Simulation summary

With r²SCAN+rVV10, we obtain for BaZnAl in Cmcm, No. 63 a formation energy of -0.2 eV atom⁻¹. Calculations on NbMnIrAl in F-43m with r²SCAN yield a formation energy of -0.5 eV atom⁻¹. Calculations on SrNiRhAs2 in P4/nmm with r²SCAN yield a formation energy of -0.8 eV atom⁻¹. With r²SCAN+U+rVV10, we obtain for Tl2CuHgBr6 in C2/m, No. 12 a formation energy of -0.7 eV atom⁻¹. Calculations on Zr3O in P6322, No. 182 with r²SCAN yield a formation energy of -1.5 eV atom⁻¹. With r²SCAN, we obtain for Tb2Ni12As7 in P-6, No. 174 a formation energy of -0.6 eV atom⁻¹. With r²SCAN+rVV10, we obtain for Y6InSi2Se3 in C2/m, No. 12 a formation energy of -1.4 eV atom⁻¹. With r²SCAN, we obtain for V2MoMn3B4 in Amm2 a formation energy of -0.6 eV atom⁻¹. Calculations on SrPt4Ga6 in P-6m2 with r²SCAN yield a formation energy of -0.8 eV atom⁻¹. Calculations on Zn2V4O9 in P-1, No. 2 with r²SCAN+U yield a formation energy of -2.3 eV atom⁻¹. With r²SCAN, we obtain for Cu2NiSe3 in Cc, No. 9 a formation energy of -0.2 eV atom⁻¹. Calculations on CrIr3 in Pm-3m, No. 221 with r²SCAN yield a formation energy of -0.2 eV atom⁻¹. Calculations on Th2Fe17 in R-3m, No. 166 with r²SCAN yield a formation energy of 0.0 eV atom⁻¹. Calculations on MgIr6Ga5 in Cmmm with r²SCAN yield a formation energy of -0.5 eV atom⁻¹. With r²SCAN, we obtain for Tl2Te3O7 in P-1, No. 2 a formation energy of -1.0 eV atom⁻¹. Calculations on WMoCo6 in Pmm2, No. 25 with r²SCAN yield a formation energy of 0.1 eV atom⁻¹. With r²SCAN+rVV10, we obtain for Ba2NiZrS5 in Cmc21, No. 36 a formation energy of -1.8 eV atom⁻¹. Calculations on pyrochlore Pb2Ir2O7 with r²SCAN yield a formation energy of -1.1 eV atom⁻¹. Calculations on C16H19NO2 in P21 with r²SCAN+rVV10 yield a formation energy of -0.1 eV atom⁻¹. Calculations on Mg7Al in I4/mmm, No. 139 with r²SCAN yield a formation energy of 0.0 eV atom⁻¹. Calculations on Ag2HgCl4 in I-42m, No. 121 with r²SCAN+rVV10 yield a formation energy of -0.7 eV atom⁻¹. Calculations on C7H5CaNO5 in P21/c, No. 14 with r²SCAN+rVV10 yield a formation energy of -0.9 eV atom⁻¹. Calculations on Cu2ZrTeSe2 in C2/m, No. 12 with r²SCAN yield a formation energy of -0.8 eV atom⁻¹. Calculations on Ca3Zn2Al4 in C2/m, No. 12 with r²SCAN yield a formation energy of -0.3 eV atom⁻¹.